First-principles data

Si: silicon with 2 Si removed, in charge state +1, structure 81c871 | r2SCAN | energy difference ΔE with respect to the starting configuration -1.62 eV